According to r2SCAN with spin–orbit coupling, SrGe5Br12 in C2/m has a magnitude of the valence-band spin splitting of 0.00 meV, an α (VB spin splitting) of 0.00 eV Å, a spin splitting ΔCB of 0.00 meV and a conduction-band spin-splitting coefficient α of 0.00 eV Å.
According to r2SCAN with spin–orbit coupling, Na4UO2(CO3)3 in P-3c1 has a magnitude of the valence-band spin splitting of 0.00 meV, an α (VB spin splitting) of 0.00 eV Å, a spin splitting ΔCB of 0.00 meV and a conduction-band spin-splitting coefficient α of 0.00 eV Å.
According to r2SCAN with spin–orbit coupling, rubidium potassium gold arsenide (Rb₂KAu₃As₂) in #166 has a magnitude of the valence-band spin splitting of 0.00 meV, an α (VB spin splitting) of 0.00 eV Å, a spin splitting ΔCB of 0.00 meV and a conduction-band spin-splitting coefficient α of 0.00 eV Å.
According to r2SCAN with spin–orbit coupling, tin tungsten oxide (Sn₅W₈O₂₂) in #176 has a magnitude of the valence-band spin splitting of 0.00 meV, an α (VB spin splitting) of 0.00 eV Å, a spin splitting ΔCB of 0.00 meV and a conduction-band spin-splitting coefficient α of 0.00 eV Å.
According to r2SCAN with spin–orbit coupling, C₆H₈KNO₄ in #15 has a magnitude of the valence-band spin splitting of 0.00 meV, an α (VB spin splitting) of 0.00 eV Å, a spin splitting ΔCB of 0.00 meV and a conduction-band spin-splitting coefficient α of 0.00 eV Å.
According to r2SCAN with spin–orbit coupling, C₁₄H₁₀O₂ in #2 has a magnitude of the valence-band spin splitting of 0.00 meV, an α (VB spin splitting) of 0.00 eV Å, a spin splitting ΔCB of 0.00 meV and a conduction-band spin-splitting coefficient α of 0.00 eV Å.
According to r2SCAN with spin–orbit coupling, C₁₂H₁₄N₂O₈S₂ in #14 has a magnitude of the valence-band spin splitting of 0.00 meV, an α (VB spin splitting) of 0.00 eV Å, a spin splitting ΔCB of 0.00 meV and a conduction-band spin-splitting coefficient α of 0.00 eV Å.
According to r2SCAN with spin–orbit coupling, C₁₅H₁₀F₃NO₂ in #4 has a magnitude of the valence-band spin splitting of 0.00 meV and a spin splitting ΔCB of 0.00 meV.
At the r2SCAN with spin–orbit coupling level, TlHSO₄ in #11 shows a magnitude of the valence-band spin splitting of 0.00 meV, an α (VB spin splitting) of 0.00 eV Å, a spin splitting ΔCB of 0.00 meV and a conduction-band spin-splitting coefficient α of 0.00 eV Å.
At the r2SCAN with spin–orbit coupling level, ScB₃O₆ in #5 shows a magnitude of the valence-band spin splitting of 0.00 meV and a spin splitting ΔCB of 0.00 meV.
At the r2SCAN with spin–orbit coupling level, C8H8OS2 in P21 shows a magnitude of the valence-band spin splitting of 0.00 meV and a spin splitting ΔCB of 0.00 meV.
At the r2SCAN with spin–orbit coupling level, rubidium gallium bromide (Rb₄GaBr₅) in #79 shows a magnitude of the valence-band spin splitting of 0.00 meV and a spin splitting ΔCB of 2 meV.
According to r2SCAN with spin–orbit coupling, C₈H₂₀NiO₄P₂S₄ in #14 has a magnitude of the valence-band spin splitting of 0.00 meV, an α (VB spin splitting) of 0.00 eV Å, a spin splitting ΔCB of 0.00 meV and a conduction-band spin-splitting coefficient α of 0.00 eV Å.
At the r2SCAN with spin–orbit coupling level, IrAsBr₂ in #156 shows a magnitude of the valence-band spin splitting of 260 meV and a spin splitting ΔCB of 38 meV.
At the r2SCAN with spin–orbit coupling level, Cs2C2 in P-62m shows a magnitude of the valence-band spin splitting of 0.00 meV and a spin splitting ΔCB of 0.00 meV.
According to r2SCAN with spin–orbit coupling, sodium silver neptunium oxide (Na₂AgNpO₆) in #12 (remark: Its Ag is formally divalent, but has no moment here. Opposed spins weren't tried, and may lie lower and have a far wider gap, so this state and its values may be false) has a magnitude of the valence-band spin splitting of 0.00 meV, an α (VB spin splitting) of 0.00 eV Å, a spin splitting ΔCB of 0.00 meV and a conduction-band spin-splitting coefficient α of 0.00 eV Å.
At the r2SCAN with spin–orbit coupling level, francium lithium aluminum fluoride (Fr₂LiAl₃F₁₂) in #166 shows a magnitude of the valence-band spin splitting of 0.00 meV, an α (VB spin splitting) of 0.00 eV Å, a spin splitting ΔCB of 0.00 meV and a conduction-band spin-splitting coefficient α of 0.00 eV Å.
At the r2SCAN with spin–orbit coupling level, C₁₄H₁₃N₃ in #2 shows a magnitude of the valence-band spin splitting of 0.00 meV, an α (VB spin splitting) of 0.00 eV Å, a spin splitting ΔCB of 0.00 meV and a conduction-band spin-splitting coefficient α of 0.00 eV Å.
According to r2SCAN with spin–orbit coupling, sodium platinum carbide (Na₂PtC₂) in #164 has a magnitude of the valence-band spin splitting of 0.00 meV, an α (VB spin splitting) of 0.00 eV Å, a spin splitting ΔCB of 0.00 meV and a conduction-band spin-splitting coefficient α of 0.00 eV Å.
At the r2SCAN with spin–orbit coupling level, magnesium tin oxide (Mg₆SnO₈) in #225 shows a magnitude of the valence-band spin splitting of 0.00 meV, an α (VB spin splitting) of 0.00 eV Å, a spin splitting ΔCB of 0.00 meV and a conduction-band spin-splitting coefficient α of 0.00 eV Å.
At the r2SCAN with spin–orbit coupling level, PbLaO₂(NO₃) in #8 shows a magnitude of the valence-band spin splitting of 5 meV, an α (VB spin splitting) of 0.11 eV Å and a spin splitting ΔCB of 11 meV.
According to r2SCAN with spin–orbit coupling, Ba2(HF)3(AsF6)(BF4)2F in P63/mmc has a magnitude of the valence-band spin splitting of 0.00 meV, an α (VB spin splitting) of 0.00 eV Å, a spin splitting ΔCB of 0.00 meV and a conduction-band spin-splitting coefficient α of 0.00 eV Å.
At the r2SCAN with spin–orbit coupling level, calcium gallium nitride (Ca₃GaN₃) in #14 shows a magnitude of the valence-band spin splitting of 0.00 meV, an α (VB spin splitting) of 0.00 eV Å, a spin splitting ΔCB of 0.00 meV and a conduction-band spin-splitting coefficient α of 0.00 eV Å.
According to r2SCAN with spin–orbit coupling, NaCaLaCl6 in P-31c has a magnitude of the valence-band spin splitting of 0.00 meV, an α (VB spin splitting) of 0.00 eV Å, a spin splitting ΔCB of 0.00 meV and a conduction-band spin-splitting coefficient α of 0.00 eV Å.